derived from HSE06, and from the study of doping limits (r2SCAN+rVV10, against HSE06's band edges) run on CdSbP (space group C2, monoclinic) finished: energy difference between the n-type and p-type doping limits = 1.12 eV
r2SCAN0 run on Sr₈Zr₇WO₂₄ (space group P1̄, triclinic) finished: formation energy = -3.50 eV atom⁻¹
DFT-r2SCAN run on Cu₂ZnSiTeS₃ (space group Cm, monoclinic), (010) face finished: adsorption energy of intact H₂ (r²SCAN) = -0.09 eV
DFT-r2SCAN run on La₂IrGe₂ (space group C2/m, monoclinic), (201̄) face finished: surface formation energy = 0.62 J m⁻²
the study of a defect (r2SCAN+rVV10, against HSE06's band edges) run on ordered CdSe₀.₈S₀.₂ (space group P3m1, trigonal), Bi_S defect finished: defect formation energy E_f (E_F at midgap, most favorable chemical potentials) = 1.35 eV
the study of a defect (r2SCAN, against HSE06's band edges) run on Al₅C₃N (space group P6₃/mmc, hexagonal), Asᵢ defect finished: defect formation energy E_f (E_F at midgap, most favorable chemical potentials) = 6.07 eV, ΔE_f of the interstitial (E_F at mid-gap, μ of the pure element) = 5.20 eV
a learned potential, on slabs that it relaxed and DFT didn't run on arsenopyrite-type RuSbTe finished: Wulff-averaged surface energy from slabs optimized by a machine learning interatomic potential without DFT relaxation = 1.43 J m⁻², Wulff area fraction of the main facet family from slabs relaxed with a machine-learning potential but not with DFT = 20 %, flatness of the Wulff construction from slabs optimized with a machine-learned interatomic potential and not with DFT = 1.05, equilibrium crystal shape (ECS) elongation from MLFF-relaxed slabs without DFT relaxation = 1.01, Wulff shape sphericity (MLIP-relaxed slabs, no DFT relaxation) = 0.94
DFT-r2SCAN run on Zr6PdBi2 (space group P-62m) finished: net spin moment = 0.00 μ_B/atom
the study of a molecule's splitting in DFT (r2SCAN, on a path from the gas that only a learned potential relaxed) run on Zr4PtGa (space group I422), (211) surface (remark: on the ZrPt side of (211)) finished: r2SCAN activation energy for H₂S dissociation from the gas phase = 0.00 eV
DFT-r2SCAN run on SrCu₄Si (space group Cmmm, orthorhombic) finished: net spin moment = 0.00 μ_B/atom
r2SCANh run on Ba₈Sr₇MgTi₁₆O₄₈ (space group I4/mmm, tetragonal) finished: formation energy = -3.41 eV atom⁻¹
DFT-r2SCAN run on Ba₇ZrTa₈O₁₆N₈ (space group Pm, monoclinic), (100) face finished: surface formation energy = 1.13 J m⁻²
the study of a defect (r2SCAN, against HSE06's band edges) run on Zn₃WN₄ (space group Pmn2₁, orthorhombic), vanadium-for-zinc substitution finished: defect formation energy E_f (E_F at midgap, most favorable chemical potentials) = 1.22 eV
DFT-r2SCAN run on SrSn (space group Cmcm, orthorhombic) finished: formation energy = -0.80 eV atom⁻¹
DFT-r2SCAN run on Co₃Pd (space group P6₃/mmc, hexagonal), Ca in dilute solid solution finished: dissolution energy of calcium = 1.79 eV, Ca solution enthalpy at saturation = 3.96 eV, volume change per Ca solute atom = 13.4 Å^3
DFT-r2SCAN run on Er4AlS2 (space group Cmcm), (012) surface finished: surface formation energy = 1.11 J m⁻²
r2SCAN+rVV10 run on GeTeSe (space group P2₁/m, monoclinic) finished: D_calc = 5.73 g/cm^3, energy above the lowest-energy combination of other phases = 73 meV per atom, E_coh = 3.17 eV atom⁻¹, density of states at the Fermi level = 0.03 per eV per atom [experiment: GeTeSe (β): density 5.2 g/cm³ (after shock compression)]
DFT-HSE06 run on Mg₂HgTe₃ (space group Cc, monoclinic) finished: calculated E_g = 2.01 eV
DFT-r2SCAN run on Ni3Cu (space group Pm-3m) finished: net spin moment = 0.43 μ_B/atom
DFT-HSE06 run on Cu2SiTeS2 (space group Imm2) finished: calculated E_g = 1.54 eV
DFT-r2SCAN run on Ca2RhZn (space group P21/m) finished: D_calc = 4.31 g/cm^3, energy above the lowest-energy combination of other phases = -3 meV per atom, E_coh = 3.19 eV atom⁻¹, density of states at the Fermi level = 0.36 per eV per atom
DD-r2SCANH with spin-orbit coupling run on MgCd4O5 (space group I4/m) finished: calculated E_g = 1.96 eV
DFT-r2SCAN run on ordered CoGa₀.₅Al₀.₅ (space group P4/mmm, tetragonal), (103) face finished: electron work function = 4.48 eV
DFT-HSE06 run on CdIn₄P₄S (space group R3m, rhombohedral) finished: V/N = 25.7 Å³ per atom